Task: estimate the HSE12s result for the (100) PdAu2Sn6 surface [C2/m] (15.1 Å slab).
Answer: density of states N(E) averaged over approximately E_F ± 0.2 eV 0.411 states/eV per atom

Q: What does PBEsol give for the (110) CdSn3Se4 surface [P4/mmm] (14.7 Å slab)?
A: The density of states N(E) averaged over approximately E_F ± 0.2 eV is 0.073 states/eV per atom.